Cs2Li3VO4 (space group Ibam) by PBE+U -> atomic volume 15.9 Å³/atom
W2SeO9 (space group P4/mmm), keeping the W2MoO9 lattice by DFT (PBE) -> computed band-gap energy 0.00 eV
Li5V4O8 (space group F-43m) by PW91 (remark: not the ground state) -> net spin moment 0.52 μB per atom
LaScO3 (space group P3m1), keeping the LaLuO3 lattice by r2SCAN meta-GGA -> average nearest-neighbor distance 2.262 Å, mean distance between the scandium site and the 4 closest atoms 2.179 Å